formula  space group  case  functional  remark  electron effective mass m* [mₑ]
BeLiP  P4/nmm  uniaxially strained by -0.75% along [001]  PBEsol  -  0.32
ordered AlP0.5As0.5  Pmn21  -  MS-B86bl  doubtful  0.32
RbNa2TeH  P4/mmm  -  PBEsol  -  0.41
Pb2ZnMgBr8  C2/m  -  rVV10  -  0.54